Simulation summary

InP(110) clean surface, reaction Ti(NMe2)4 → Ti(NMe2)3* + NMe2* (dissociative adsorption), 1.47 nm² cell / r2SCAN+rVV10 (remark: the saddle covers only a later part of the step; the saddle may be that of another motion) / Bader net atomic charge on the reacting In atom, transition state: 1.11 e / Bader net atomic charge on the reacting P atom, transition state: -1.09 e / Bader net atomic charge on the reacting Ti atom, transition state: 1.99 e / Bader net atomic charge on the reacting N atom, transition state: -1.17 e
bixbyite-structured In2O3 (111) surface without adsorbates, etch step CH2F2(g) → CH2F (on 1 O) + F (on 2 In) (CH2F2 breaking its C-F bond), 1.78 nm² cell / r2SCAN+rVV10 (remark: charges from the smooth valence density) / partial charge (Bader) on the reacting indium at the transition state: 1.97 e / partial charge (Bader) on the reacting oxygen at the transition state: -1.18 e / partial charge (Bader) on the reacting carbon at the transition state: 0.79 e / partial charge (Bader) on the reacting fluorine at the transition state: -0.72 e